Computed values

Crystal & Case & Theory & Remark & Core-level O 1s binding energy (from the vacuum level of the adsorbate-free surface, calibrated to one measured line) [eV] & Core-level O 1s binding-energy shift (relative to the substrate's own line) [eV] \\
\hline
amorphous HfO2 with 6.7 OH per nm² & O atom (bonded to C and Ti) of intact adsorbed Ti(OMe)4, coverage 0.84 per nm² & PBEsol ΔSCF on r²SCAN+rVV10 geometries & its lab check passed, but had no case like this; one small patch, and a learned potential made the glass; a bond of the surface opens & 536.47 & 1.96 \\